## uranium gold silicide (UAu₂Si₂) in I4/mmm, no. 139
r2SCAN results
formation energy per atom: -0.40 eV/atom

## rhodium lead boride (Rh₃PbB) in Pm3̄m, no. 221
r2SCAN results
formation energy per atom: -0.23 eV/atom

## lithium iridium selenide (LiIrSe₂) in P6₃/mmc, no. 194
r2SCAN results
formation energy per atom: -0.70 eV/atom

## ScBH in R3̄m, no. 166
r2SCAN results
formation energy per atom: -0.77 eV/atom